Computed values

According to rev-vdW-DF2, orthorhombic PtF6 (remark: open d shells are described poorly without a U; only collinear orders in a small cell were searched) has a M_tot per f.u. of 2 μB and a maximum local magnetic moment of 0.82 μB.